Computed values

When AlB2-type BaGa2 [P6/mmm] is calculated with isotropic Eliashberg theory in PBEsol, the superconducting temperature by isotropic Eliashberg theory is 2.2 K. When LiCaAl4 [R-3m, #166] is calculated with isotropic Eliashberg theory in PBEsol, the superconducting temperature by isotropic Eliashberg theory is 2.2 K. In the lab, CaAlSi (phase not stated) shows a superconducting temperature of 7.8 K. We ran isotropic Eliashberg theory in PBEsol on CaAlSi [P63/mmc, #194] and found that its superconducting temperature by isotropic Eliashberg theory is 3.5 K. In experiments on SrAuSi3 (I4mm), the superconducting temperature is 1.6 K (BaNiSn3 type, polycrystal, electrical resistivity). When SrAuSi3 [I4mm, #107] is calculated with isotropic Eliashberg theory in r²SCAN, the superconducting temperature by isotropic Eliashberg theory is 1.3 K. We ran isotropic Eliashberg theory in PBEsol on LaIrGa [I41md, #109] and found that its superconducting temperature by isotropic Eliashberg theory is 3.0 K. We ran isotropic Eliashberg theory in PBEsol on RaAg2 [Fd-3m] and found that its superconducting temperature by isotropic Eliashberg theory is 0.0 K. When AgInSe2 [R-3m, #166] is calculated with isotropic Eliashberg theory in PBEsol, the superconducting temperature by isotropic Eliashberg theory is 3.6 K. When Li2PdAl [F-43m, #216] is calculated with isotropic Eliashberg theory in PBEsol, the superconducting temperature by isotropic Eliashberg theory is 0.1 K. When HfZrB2 [Amm2, #38] is calculated with isotropic Eliashberg theory in PBEsol, the superconducting temperature by isotropic Eliashberg theory is 0.7 K. Experiment gives AgIn2 (I4/mcm) a superconducting temperature of 2.4 K (C16, approximate value). When φ-AgIn2 [I4/mcm, #140] is calculated with isotropic Eliashberg theory in PBEsol, the superconducting temperature by isotropic Eliashberg theory is 1.4 K. When HfNbCN [P4/mmm, #123] is calculated with isotropic Eliashberg theory in PBEsol, the superconducting temperature by isotropic Eliashberg theory is 9.6 K. We ran isotropic Eliashberg theory in PBEsol on Ba2AuTl [Fm-3m, #225] and found that its superconducting temperature by isotropic Eliashberg theory is 0.8 K. When ThCoP [I41md, #109] is calculated with isotropic Eliashberg theory in PBEsol, the superconducting temperature by isotropic Eliashberg theory is 0.5 K. Measurements on LaAl2 (Fd-3m) find a superconducting temperature of 3.23 K. We ran isotropic Eliashberg theory in r²SCAN on cubic Laves phase LaAl2 and found that its superconducting temperature by isotropic Eliashberg theory is 3.1 K. We ran isotropic Eliashberg theory in PBEsol on LiYPd2As2 [P63/mmc] and found that its superconducting temperature by isotropic Eliashberg theory is 2.0 K. When Mg6AuPb2 [P-62m] is calculated with isotropic Eliashberg theory in PBEsol, the superconducting temperature by isotropic Eliashberg theory is 0.1 K.